| Compound | System | Theory | Remark | Maximum total electron ionization cross section σ_max [Å²] | Electron energy at the ionization cross section maximum [eV] |
|---|---|---|---|---|---|
| gaseous Rh(C2H4)2 | name: bis(ethylene)rhodium | binary-encounter-Bethe (BEB) theory on G0W0 levels//ωB97X-D3(BJ) | not checked against measurements | 20.4 | 70 |